When monoclinic Ba2SiO4 [P2_1/m] (under biaxial strain of -3.6% in the (100) plane, other dimensions fixed) is calculated with r²SCAN-L (remark: doubtful), the directionally averaged hole effective mass (harmonic mean) is 4.620 m0.

When rhombohedral CdGeO3 [R-3c] is calculated with PBEsol, the directionally averaged hole effective mass (harmonic mean) is 1.909 m0 and the median photon energy of the optical transitions is 8.460 eV.

When ZnAs2 [Pna21] is calculated with r2SCAN, the directionally averaged hole effective mass (harmonic mean) is 0.470 m0. As measured, ZnAs2 (monoclinic, P21/c) has a hole mass of 2.45 m_e.

When monoclinic Be3Hg2Se3Te2 [Cm] (uniaxially strained by +2% along [010]) is calculated with PBEsol (remark: doubtful), the directionally averaged hole effective mass (harmonic mean) is 0.386 m0.